First-principles data

We ran r²SCAN on LiBaSF [P4/nmm] and found that its mean electron effective mass is 0.80 m_e.
We ran r²SCAN on triclinic Rb₄B₉S₉ [#2] and found that its mean electron effective mass is 2.20 m_e.
We ran r²SCAN on rhombohedral CsHf₂As₃O₁₂ [#167] and found that its mean electron effective mass is 0.57 m_e.
We ran r²SCAN on ZnSn2O2(PO4)2 [Fdd2] and found that its mean electron effective mass is 0.43 m_e.
When tetragonal Mg₄KAsP₂ [#123] is calculated with r²SCAN, the mean electron effective mass is 0.42 m_e.
When rhombohedral VAg₆F₁₂ [#148] is calculated with r²SCAN, the mean electron effective mass is 14.00 m_e.
We ran r²SCAN on tetragonal Ag₂CsAsO₄ [#121] and found that its mean electron effective mass is 0.33 m_e.
When orthorhombic Ta₂BiO₆F [#74] is calculated with r²SCAN, the mean electron effective mass is 0.69 m_e.